First-principles data

revTPSS gives Zr4AlN2 (#194) a mass density of 6.12 g cm⁻³ and an electronic DOS g(E_F) of 0.63 per eV per atom. Measurements on GaSb0.75As0.25 (alloy, F-43m) find a band gap of 0.68 eV (polycrystal, 300 K, optical). DFT-HSE06 predicts that ordered GaSb0.75As0.25 (#121) has a theoretical band gap E_g of 0.88 eV.